Computed values

## Sr2PbO4-type cadmium stannate, biaxial ε∥ = +2.4%, (100) plane
DFT (r2SCAN) results
calculated band gap: 1.04 eV

## Sc2TiN2 in R-3m
HSE03+SOC results
calculated band gap: 0.00 eV

## ScAlGa in I4/mmm, #139
rVV10 results
remark: doubtful: it includes the strain energy of another functional's geometry
formation energy: -0.49 eV/atom

## ScTiAu4Al2 in P4/mmm, #123
hybrid DFT (HSE06) results
lowest optical phonon at the zone centre (negative if imaginary): 11.66 cm⁻¹

## In4NP2As in Cm, #8
DFT (PBEsol) results
formation energy: -0.05 eV/atom

## HfZr2Ti3N6 in C2/m, #12
HISS results
volume: 10.5 Å³/atom

## Nb4AlSiC2 in P-6m2, #187
HISS+SOC results
calculated band gap: 0.00 eV

## Li2ZnSiTe4 in I-42m, #121
BLYP+D3(BJ)-ATM results
volume: 27.2 Å³/atom